Calculated properties

According to DFT (LDA), tetragonal CBr<sub>4</sub> [#121] has a direction-averaged hole mass m<sub>h</sub> (harmonic mean) of 1.135 m0.

At the TASK level, PdNb2O6 [C2/m] (remark: doubtful) shows a direction-averaged hole mass m<sub>h</sub> (harmonic mean) of 2.608 m0.